DFT results

| Compound | Case | Method | Remark | Thermodynamic charge-state transition energy (+2/0) measured from the valence band top of 4H-SiC [eV] |
|---|---|---|---|---|
| an O vacancy with added 2 H near the interface of SiO2 on the polar faces of 4H-SiC | 0.9 Å into the amorphous SiO2 from interface 1, the Si face, (0001), of 4H-SiC against SiO2 | DFT (r2SCAN) | one site in one model; the passivant doesn't stay bonded at the defect; the same calculation in HSE06 missed its lab check | 0.66 |